1. Y4HfIr5 (P4/mmm, No. 123): r2SCAN meta-GGA shear modulus 54 GPa, Young's modulus 145 GPa
2. Pd2Al (Pnma, No. 62): r2SCAN meta-GGA shear modulus 57 GPa, Young's modulus 154 GPa
3. ErAsTe (Pnma): r2SCAN+rVV10 shear modulus 51 GPa, Young's modulus 125 GPa
4. CaMg5 (P-62m, No. 189): r2SCAN meta-GGA shear modulus 13 GPa, Young's modulus 35 GPa
5. NaYO2 (R-3m): r2SCAN meta-GGA shear modulus 58 GPa, Young's modulus 144 GPa
6. YAlSe3 (Pm): r2SCAN meta-GGA shear modulus 18 GPa, Young's modulus 45 GPa
7. Sr2PtGa3 (P-6m2, No. 187): r2SCAN meta-GGA shear modulus 27 GPa, Young's modulus 70 GPa
8. CrGa4 (Im-3m, No. 229): r2SCAN meta-GGA shear modulus 74 GPa, Young's modulus 178 GPa
9. WTeO6 (P21/c): r2SCAN+rVV10 shear modulus 113 GPa, Young's modulus 239 GPa
10. La3Ni4P4O2 (I4/mmm, No. 139): DFT (PBEsol) shear modulus 59 GPa, Young's modulus 151 GPa
11. Fe2Zn5 (P4/mbm): r2SCAN meta-GGA shear modulus 54 GPa, Young's modulus 138 GPa
12. PtIn17Se27 (R3, No. 146): r2SCAN+rVV10 shear modulus 17 GPa, Young's modulus 43 GPa